crystal, symmetry, method, remark, result
TaBaSbO6, "P-31c, #163", HSE06, -, theoretical lowest direct bandgap 4.62 eV; theoretical fundamental gap including spin–orbit effects 4.60 eV; theoretical minimum vertical band gap in the presence of SOC 4.60 eV
cesium mercury palladium fluoride Cs2HgPdF6, "I4/mmm, #139", r2SCAN, -, theoretical lowest direct bandgap 1.51 eV; theoretical fundamental gap including spin–orbit effects 1.37 eV
dysprosium yttrium nitride DyY3N4, "Pm-3m, #221", r2SCAN, 4f levels left out, theoretical lowest direct bandgap 0.53 eV
Rb4Br3F, "P2/c, #13", HSE06, -, theoretical lowest direct bandgap 5.37 eV; theoretical fundamental gap including spin–orbit effects 5.23 eV; theoretical minimum vertical band gap in the presence of SOC 5.23 eV
C11H11N3O3, P21, r2SCAN+rVV10, -, theoretical lowest direct bandgap 1.81 eV
HgLi2SiTe4, "I-42m, #121", HSE06, -, theoretical lowest direct bandgap 1.62 eV; theoretical fundamental gap including spin–orbit effects 1.33 eV; theoretical minimum vertical band gap in the presence of SOC 1.33 eV
RuSr2SbO6, "P21/c, #14", HSE06, -, theoretical lowest direct bandgap 2.01 eV
NASICON-type CaZr4P6O24, -, HSE06, -, theoretical lowest direct bandgap 6.22 eV; theoretical fundamental gap including spin–orbit effects 6.20 eV
rhombohedral Al4C3, "R-3m, #166", GW (G0W0@r2SCAN), -, theoretical lowest direct bandgap 3.11 eV; Z factor at the valence band edge 0.78; quasiparticle weight at the conduction band minimum 0.81
ZrSnSe3S, Pmn21, HSE06, -, theoretical lowest direct bandgap 0.94 eV; theoretical fundamental gap including spin–orbit effects 0.39 eV; theoretical minimum vertical band gap in the presence of SOC 0.83 eV
BaGeSi3O9, "P-6c2, #188", r2SCAN, -, theoretical lowest direct bandgap 5.05 eV
cesium sodium osmium chloride CsNaOsCl6, "C2, #5", HSE06, -, theoretical lowest direct bandgap 1.68 eV
SrCsSbBr6, "P312, #149", HSE06, -, theoretical lowest direct bandgap 3.77 eV; theoretical fundamental gap including spin–orbit effects 3.49 eV; theoretical minimum vertical band gap in the presence of SOC 3.50 eV
actinium chromium oxide AcCrO3, "Pm-3m, #221", HSE06, -, theoretical lowest direct bandgap 4.50 eV; theoretical fundamental gap including spin–orbit effects 4.34 eV
MnGaICl4, C2/m, HSE06, -, theoretical lowest direct bandgap 3.86 eV; theoretical fundamental gap including spin–orbit effects 3.61 eV
Ca8P5Br, I-4, HSE06, -, theoretical lowest direct bandgap 2.45 eV; theoretical fundamental gap including spin–orbit effects 2.43 eV
potassium lead phosphide KPbP, "P63mc, #186", HSE06, -, theoretical lowest direct bandgap 1.03 eV; theoretical fundamental gap including spin–orbit effects 0.86 eV; theoretical minimum vertical band gap in the presence of SOC 0.95 eV
CuCeSrSeS2, "Cmcm, #63", HSE06, -, theoretical lowest direct bandgap 2.40 eV
K2CeAlSi4O12, C2/c, r2SCAN+U, -, theoretical lowest direct bandgap 2.03 eV
NdNaSiS4, "P21/m, #11", HSE06, 4f levels left out, theoretical lowest direct bandgap 3.50 eV
CoGe2F6, "C2/c, #15", HSE06, -, theoretical lowest direct bandgap 5.04 eV
radium gallium bromide RaGa2Br6, "R3, #146", HSE06, -, theoretical lowest direct bandgap 4.21 eV; theoretical fundamental gap including spin–orbit effects 4.17 eV; theoretical minimum vertical band gap in the presence of SOC 4.17 eV
K2NaPu3O12, R-3m, HSE06, -, theoretical lowest direct bandgap 2.53 eV
strontium europium chloride Sr4EuCl10, "I4/mmm, #139", r2SCAN+rVV10, -, theoretical lowest direct bandgap 1.62 eV
CaC2O4N4H6, "P21/c, #14", HSE06, -, theoretical lowest direct bandgap 6.47 eV; theoretical fundamental gap including spin–orbit effects 6.41 eV
RbMnFeCl5, C2/c, r2SCAN+U+rVV10, -, theoretical lowest direct bandgap 2.86 eV
strontium zirconium oxide SrZrO3, "Imma, #74", HSE06, -, theoretical lowest direct bandgap 5.28 eV; theoretical fundamental gap including spin–orbit effects 5.12 eV
EuSiN2, "I-42d, #122", HSE06, -, theoretical lowest direct bandgap 2.75 eV
Rb2CdP2O7, P21/c, HSE06, -, theoretical lowest direct bandgap 5.50 eV; theoretical fundamental gap including spin–orbit effects 5.37 eV
potassium cerium protactinium selenide K3Ce3PaSe8, "R-3m, #166", HSE06, -, theoretical lowest direct bandgap 1.97 eV
C12H6O4S4, "P21/c, #14", HSE06, -, theoretical lowest direct bandgap 1.95 eV; theoretical fundamental gap including spin–orbit effects 1.73 eV
La2Mo2O9, P1, HSE06, -, theoretical lowest direct bandgap 4.15 eV; theoretical fundamental gap including spin–orbit effects 4.14 eV